First-principles data

With GGA-PBE, we obtain for N substituting for O in α-quartz GeO2 in P3221 (16.7% N) a net magnetic moment of the simulation cell (spin only) of 1 Bohr magnetons and a largest single-site spin moment (m$_{max}$) of 0.966 Bohr magnetons.
Calculations on P at the S position (PS) (site 2 of 3) in a sheet of ordered MoS$_{1.5}$Se$_{0.5}$ (8.33% P-doped) with r²SCAN yield a net magnetic moment of the simulation cell (spin only) of 1 Bohr magnetons and a largest single-site spin moment (m$_{max}$) of 0.158 Bohr magnetons.